Simulation summary

Q: What does B2GP-PLYP-D3(BJ)//ωB97X-D3(BJ) give for the gas-phase dissociative ionization e⁻ + tBuNHNH2 → (CH3)3CNNH2⁺ + H + 2 e⁻ (parent molecule: tert-butylhydrazine) (remark: this method's mean absolute error is over its lab check's limit)?
A: The thermochemical onset at 0 K is 9.84 eV.

Task: estimate the B2GP-PLYP-D3(BJ)//ωB97X-D3(BJ) result for the gas-phase dissociative electron attachment e⁻ + YCl3(OMe2) → YCl2(OMe2)⁻ (as loosely held pieces) + Cl (remark: not checked against measurements).
Answer: thermochemical onset at 0 K 5.09 eV

Task: estimate the CCSD(T)//ωB97X-D3(BJ) result for the reaction MoSCl<sub>3</sub>(g) + e⁻ → MoCl<sub>3</sub>⁺(g) + S(g) + 2e⁻ (remark: not checked against measurements; some of this molecule's thresholds have a large triples correction).
Answer: thermochemical onset at 0 K 13.09 eV

Task: estimate the CCSD(T)//ωB97X-D3(BJ) result for the gas-phase ion-pair formation e⁻ + GeMe2(OH)2 → GeMe(OH)2⁺ + CH3⁻ + e⁻ (remark: not checked against measurements).
Answer: thermochemical onset at 0 K 10.35 eV

Task: estimate the r2SCAN-D4//ωB97X-D3(BJ) result for the gas-phase dissociative electron attachment e⁻ + CuCp(N2) → Cu(N2) + Cp⁻ (remark: not checked against measurements; a ligand is only loosely held, with no true bond).
Answer: thermochemical onset at 0 K 2.12 eV

Task: estimate the ωB97M-V//ωB97X-D3(BJ) result for the gas-phase dissociative electron attachment e⁻ + AsHMe → AsH⁻ + CH3 (remark: not checked against measurements).
Answer: thermochemical onset at 0 K 1.47 eV

Task: estimate the B2GP-PLYP-D3(BJ)//ωB97X-D3(BJ) result for the gas-phase ion-pair dissociation e⁻ + RuF₆ → RuF₅⁺ + F⁻ + e⁻ (remark: not checked against measurements).
Answer: thermochemical onset at 0 K 10.57 eV

Task: estimate the ωB97M-V//ωB97X-D3(BJ) result for dissociative electron attachment to gas-phase Si<sub>2</sub>H<sub>3</sub> producing SiH<sub>2</sub>⁻ and SiH (parent molecule: disilenyl radical) (remark: not checked against measurements).
Answer: thermochemical onset at 0 K 1.36 eV

Task: estimate the CCSD(T)//ωB97X-D3(BJ) result for the gas-phase dissociative ionization e⁻ + AlMe3(PH3) → AlMe3 + PH3⁺ + 2 e⁻ (remark: not checked against measurements).
Answer: thermochemical onset at 0 K 10.22 eV

Task: estimate the r2SCAN-D4//ωB97X-D3(BJ) result for the gas-phase dissociative electron attachment e⁻ + Rh(MeCp)2 → Rh(MeCp) + MeCp⁻ (remark: not checked against measurements).
Answer: thermochemical onset at 0 K 2.35 eV

Task: estimate the r2SCAN-D4//ωB97X-D3(BJ) result for the gas-phase dissociative ionization e⁻ + SiH(OEt)3 → Si(OEt)3⁺ + H + 2 e⁻ (remark: not checked against measurements).
Answer: thermochemical onset at 0 K 9.81 eV

Q: What does ωB97M-V//ωB97X-D3(BJ) give for dissociative electron attachment to gas-phase MoO<sub>2</sub>(NH<sub>2</sub>) producing MoO<sub>2</sub>⁻ and NH<sub>2</sub> (remark: not checked against measurements)?
A: The thermochemical onset at 0 K is 2.10 eV.

Q: What does ωB97M-V//ωB97X-D3(BJ) give for the gas-phase electron-impact dissociative ionization MoOBr<sub>4</sub> + e⁻ → Br⁺ + MoOBr<sub>3</sub> + 2e⁻ (remark: not checked against measurements)?
A: The thermochemical onset at 0 K is 12.75 eV.

Q: What does PBE0-D3(BJ)//ωB97X-D3(BJ) give for the gas-phase dissociative electron attachment e⁻ + SnH(OMe) → SnH⁻ + OCH3 (remark: not checked against measurements)?
A: The thermochemical onset at 0 K is 1.89 eV.

Task: estimate the CCSD(T)//ωB97X-D3(BJ) result for the gas-phase ion-pair formation e⁻ + C2H5Br → C2H5⁺ + Br⁻ + e⁻ (parent molecule: bromoethane) (remark: not checked against measurements).
Answer: thermochemical onset at 0 K 7.77 eV

Q: What does ωB97M-V//ωB97X-D3(BJ) give for the gas-phase dissociative electron attachment e⁻ + MoCp(allyl)(CO) → MoCp(CO) + allyl⁻ (remark: not checked against measurements; a ground state's spin is unsure)?
A: The thermochemical onset at 0 K is 2.93 eV.

Q: What does B2GP-PLYP-D3(BJ)//ωB97X-D3(BJ) give for the gas-phase dissociative ionization e⁻ + SiH3(iBu) → SiH3⁺ + iBu + 2 e⁻ (remark: not checked against measurements)?
A: The thermochemical onset at 0 K is 11.56 eV.

Task: estimate the ωB97M-V//ωB97X-D3(BJ) result for the gas-phase dissociative electron attachment e⁻ + Rh(Me-amd) → Rh⁻ + Me-amd (Me-amd: N,N'-dimethylacetamidinato) (remark: not checked against measurements; a ground state's spin is unsure; an atom's spin-orbit lowering may be too small).
Answer: thermochemical onset at 0 K 2.01 eV

Q: What does PBE0-D3(BJ)//ωB97X-D3(BJ) give for the formation of the Se(SH)⁺/SH⁻ ion pair in electron collisions with free Se(SH)<sub>2</sub> molecules (remark: not checked against measurements; a ground state's spin is unsure)?
A: The thermochemical onset at 0 K is 9.05 eV.

Task: estimate the B2GP-PLYP-D3(BJ)//ωB97X-D3(BJ) result for the gas-phase dissociative electron attachment e⁻ + SiH3(NHtBu) → SiH3⁻ + NHtBu (remark: not checked against measurements).
Answer: thermochemical onset at 0 K 2.84 eV

Task: estimate the r2SCAN-D4//ωB97X-D3(BJ) result for the gas-phase dissociative electron attachment e⁻ + CuCl(NMe3) → Cu(NMe3)⁻ (as loosely held pieces) + Cl (remark: not checked against measurements).
Answer: thermochemical onset at 0 K 4.44 eV

Task: estimate the PBE0-D3(BJ)//ωB97X-D3(BJ) result for the gas-phase dissociative electron attachment e⁻ + SiCpMe3 → SiCpMe2⁻ + CH3 (remark: not checked against measurements).
Answer: thermochemical onset at 0 K 2.63 eV

Q: What does B2GP-PLYP-D3(BJ)//ωB97X-D3(BJ) give for the gas-phase dissociative electron attachment e⁻ + Te(OH)(OiPr) → Te(OH)⁻ + OiPr (remark: not checked against measurements)?
A: The thermochemical onset at 0 K is 0.75 eV.

Task: estimate the PBE0-D3(BJ)//ωB97X-D3(BJ) result for the gas-phase dissociative ionization e⁻ + In(C5Me5)Me → InMe⁺ + C5Me5 + 2 e⁻ (remark: not checked against measurements).
Answer: thermochemical onset at 0 K 8.24 eV